Calculated properties

According to r2SCAN, ErNi6Si4 (P-6m2, #187) has a formation enthalpy of -0.69 eV/atom. According to Boltzmann equation in r²SCAN, Mg2Mn(CN2)3 (C2/m, #12) (remark: without scattering by spins) has a ratio of κL in the most conductive direction to that in the least conductive at 300 K (Boltzmann transport, r²SCAN) of 2.05, a lowest directional κL at 300 K (r2SCAN, phonon BTE) of 8.39 W m⁻¹ K⁻¹ and an orientationally averaged κ_lat at 300 K from r2SCAN of 11.5 W m⁻¹ K⁻¹. According to r²SCAN, quasi-harmonic to first order, Li4ZnGa2 (R-3m, #166) has a mean linear thermal expansion coefficient at 300 K from r2SCAN of 30.7 ×10⁻⁶ K⁻¹, an average Grüneisen parameter at 300 K (r2SCAN) of 1.49 and a r2SCAN thermal pressure coefficient at 300 K of 3.69 MPa/K. According to perturbation theory (r²SCAN), Tl4CaTe3 (I4/mcm, #140) (temperature: 300, bands: hse06, carriers: holes, doping: 19) has an electronic relative permittivity εel provided to AMSET of 15.1.